Q: What does HSE give for BaZnV2O7 (P21/c)?
A: The computed minimum direct energy gap is 4.74 eV and the computed E_g^SOC is 4.74 eV.

Q: What does r2SCAN+rVV10 give for Fr6I5Br (C2/m)?
A: The computed minimum direct energy gap is 4.02 eV, the computed E_g^SOC is 3.68 eV and the computed smallest direct gap including spin–orbit coupling (SOC) is 3.71 eV.

Q: What does HSE give for Rb2Na2HgAs2 (R-3m)?
A: The computed minimum direct energy gap is 1.23 eV, the computed E_g^SOC is 1.14 eV and the computed smallest direct gap including spin–orbit coupling (SOC) is 1.14 eV.

Q: What does HSE give for NaLi6TaO6 (R-3m)?
A: The computed minimum direct energy gap is 5.50 eV, the computed E_g^SOC is 5.50 eV and the computed smallest direct gap including spin–orbit coupling (SOC) is 5.50 eV.